Computed values

Within DFT-PBE, NbFe6Pb6 (space group P6/mmm, #191) is found to have a net magnetic moment of 1.16 μB/atom. Li6Mn5O12 (space group C2, #5) was studied in PBE+U, where its volume equals 9.2 Å³/atom.